Simulation summary

pristine W(110), band of the C-H stretch of CH bonded to two C and Ru (5 modes per cell) at the reacting site after the step RuCp2 → Ru(C5H5)* + C5H5*, A_cell = 1.1 nm² / PBEsol (remark: such values missed their lab check in r2SCAN+rVV10; the product may have lower forms) / harmonic wavenumber (intensity-weighted mean): 3162 cm-1
the aqueous cleavage of the Si-O bond of Si(OH)2-O in the ring Si(OH)2O(SiH2O)2 (a cluster model of strained SiO2) by H3PO4, 3 further explicit waters, etchant at 1 mol/L, associative path / ωB97M-V/C-PCM//B3LYP-D4 (remark: this method missed its lab check) / Gibbs energy of the first intermediate relative to the separated reactants (adduct, 25 °C): 42.7 kJ/mol
amorphous indium gallium oxide with an atomic In:Ga ratio of 1:5, O atom (neighbours Ga at 1.84 Å (which has 4 O), Ga at 1.92 Å (5 O), Ga at 2.01 Å (6 O); 2.8 Å from the defect) at an O vacancy holding one H (charge -1; as H on metal; the missing O was bonded to 3 Ga; nearest metals Ga at 1.9 Å, Ga at 2.1 Å, Ga at 2.2 Å, Ga at 3.2 Å and Ga at 3.3 Å) / LAK on r2SCAN geometries (remark: such values missed their lab check; a learned potential made the glass; metals trap two of the electrons, and in HSE06 such forms are almost never as stable as charge +1) / quadrupole coupling C_Q of ¹⁷O: 4.34 MHz / field-gradient asymmetry η: 0.53
a single Zr adatom at an A step (with a square microfacet) of Co(0001) / transition-state theory on r2SCAN+rVV10 with RPBE's prefactor (remark: this method missed its lab check on barriers; only a scale, as the barrier is under 3 kT) / rate per path of hopping on the terrace (400 °C): 1.6e+11 s⁻¹
amorphous In-Zn oxide (In:Zn = 2:1), O atom (bonded to 2 In and 2 Zn at 1.92 to 2.23 Å), defect-free, quenched sample 7 / r2SCAN with semicore states (remark: such values missed their lab check; a learned potential made the glass) / quadrupole coupling C_Q of ¹⁷O: 1.98 MHz
silanol-terminated SiO₂ (α-cristobalite, (101) face) with 4.9 single ≡Si–OH sites per nm², C atom (bonded to 3 H and In; one of 2 alike) of intact adsorbed InMe2(OiPr), areal coverage of 0.61 per square nanometer / HSE06 ΔSCF on r2SCAN+rVV10 geometries (remark: not checked against measurements; at best metastable, as a reacted form is lower) / core-level C 1s binding-energy shift (relative to C bonded to 3 H and In in gaseous InMe2(OiPr)): -0.48 eV
3C-SiC, iron on the silicon site (Fe_Si), 3C polytype, charge +1, spin 1/2, about D2d symmetry, nucleus: Fe with 4 C at 1.89 to 1.90 Å, part of the defect and with the most spin / PBEsol on HSE06 geometries (remark: transition-metal guests' couplings missed their lab check; the ground state is unsure; may be spin-contaminated; not a gapped ground state in this method; the orbital term is left out, and may be large) / isotropic ⁵⁷Fe hyperfine coupling a: -9.75 MHz / axial ⁵⁷Fe hyperfine coupling b (A∥ = a + 2b): 5.08 MHz
pristine C54 TiSi₂(001), surface Ti atom (bonded to H and 7 Si, and to C and Al of the adsorbate; 0.1 Å above the adsorbate-free surface's top heavy atom) beside reacted AlMeCl2 (inserted into a surface bond), areal coverage of 0.64 per square nanometer / r2SCAN on r2SCAN+rVV10 geometries (remark: the thin slab distorts; the surface is metastable, as it has a lower form; other products may be lower) / Bader charge of Ti (ground state): 1.25 e / Bader charge of Ti (with the core hole, counting its charge): 0.85 e
Ir(100) with adsorbed BH₂OC(CF₃)(CHC(CF₃)(O)) / detailed balance with unit sticking on rev-vdW-DF2 (remark: this method missed its lab check on binding energies; a lower, chelated state may have been missed; some starts fell apart, so it may be short-lived) / log10 of the desorption rate constant in s⁻¹ (200 °C): -1.4 / log10 of the desorption rate constant in s⁻¹ (300 °C): 2.2 / log10 of the desorption rate constant in s⁻¹ (400 °C): 4.6
SrF₂(s) [Fm-3m], etch reaction SrF2(s) + 2 HI(g) → SrI2(g) + 2 HF(g) / ωB97M-V//r2SCAN+rVV10 (remark: only r2SCAN+rVV10 has a lab check's verdict) / overall reaction energy per atom removed: 3.75 eV
amorphous gallium zinc oxide with an atomic Ga:Zn ratio of 1:1, O atom (bonded to 2 Ga and 1 Zn; 3.56 Å from the defect) at an O vacancy (charge +2; the missing O was bonded to 4 Zn; nearest metals Zn at 2.3 Å, Zn at 2.5 Å, Zn at 2.7 Å, Zn at 2.7 Å and Ga at 3.3 Å) / HSE06 on r2SCAN geometries (remark: such values missed their lab check; a learned potential made the glass) / quadrupole coupling C_Q of ¹⁷O: 5.73 MHz
anatase TiO2 (I41/amd) with H on 0.781% of the O sites (4.6×10²⁰ cm⁻³), periodic array of neutral dopants, at the undoped r2SCAN lattice, no spin-orbit coupling / LAK on r2SCAN geometries (remark: not checked against measurements) / Fermi level above the conduction band edge (undoped host with as many electrons in rigid bands): 0.206 eV / density of states at the Fermi level (undoped host with as many electrons in rigid bands): 3.7e+21 per eV per cm³
bare Mo(110) surface, Br atom (in Br4Ti; bonded to Ti, and to Mo of the surface; one of 2 alike) of reacted TiBr4 (split into Br2Ti (on Mo) and 2 × Br (on Mo)), areal coverage of 0.89 per square nanometer / PBEsol ΔSCF on r2SCAN+rVV10 geometries (remark: its lab check passed, but had no case like this; other products may be lower) / core-level Br 3d5/2 binding energy (from the Fermi level, calibrated to one measured line): 69.37 eV
niobium mononitride [P-6m2], gold-for-nitrogen substitution, element-rich limits at μi = μi(pure element) or where a vacancy formation energy reaches zero, other compounds neglected / PBEsol on r2SCAN geometries (remark: not checked against measurements) / solution energy (Nb-rich, Au from bulk Au): 8.33 eV / solution energy (N-rich, Au from bulk Au): 10.99 eV
glassy Ga₂O₃, Ga atom (bonded to 4 O; 3.53 Å from the defect) at an O vacancy with one H 2.3 Å away (charge -1; as H on metal; the missing O was bonded to 3 Ga; the metals nearest to the vacant site are Ga at 1.0 Å, Ga at 1.7 Å, Ga at 3.0 Å, Ga at 3.5 Å and Ga at 3.6 Å) / HSE06 on r2SCAN geometries (remark: such values missed their lab check; a learned potential made the glass; metals trap two of the electrons; includes a lasting rearrangement of the glass) / quadrupole coupling C_Q of ⁷¹Ga: 11.9 MHz
hydroxylated hexagonal La₂O₃(0001) surface at a coverage of 10.0 OH nm⁻², surface O atom (bonded to 5 La; 3.4 Å below the adsorbate-free surface's top heavy atom) beside the adsorbed product of the step O-H* + O-AlMe2* → (O)2AlMe* + CH4 (earlier: AlMe3 monomer binds at O-H and loses Me as CH4), areal coverage of 0.83 per square nanometer / HSE06 ΔSCF on r2SCAN+rVV10 geometries (remark: its lab check passed, but had no case like this; one of several forms of this termination; the surface is metastable, as it has a lower form; the substrate's O line converged slowly; the product may have lower forms; a little less sure, as it converged slowly) / core-level O 1s binding-energy shift (relative to the substrate's own line): -0.47 eV